First-principles data

alpha-quartz-type CO2 / HSE03 / theoretical direct band gap: 8.329 eV
SnSiO4 (Cmmm), +2.4% biaxial strain in the (001) plane / r2SCAN+D3(BJ) / theoretical direct band gap: 2.676 eV
rhombohedral Ni3Sn (#166) / PBEsol / total magnetic moment per atom: 0.26 μ_B/atom
hexagonal Li9Ge4 (#194) / PBE / a-axis lattice constant: 4.472 Å / c-axis lattice parameter: 23.81 Å / mass density: 2.843 g cm⁻³ / average nearest-neighbour interatomic distance: 2.606 Å / shortest bond length from Ge to its first coordination sphere: 2.417 Å / distance from Ge to its farthest first-shell neighbor: 3.174 Å; vs measured: Li9Ge4 (Cmcm): density 2.71 g/cm³ (single crystal, X-ray density, X-ray diffraction)